WCo₄Ga₃ (space group P4/mmm, tetragonal) by PBEsol (remark: without LO-TO splitting) → maximum zone-center phonon frequency (no LO-TO splitting) 273 cm-1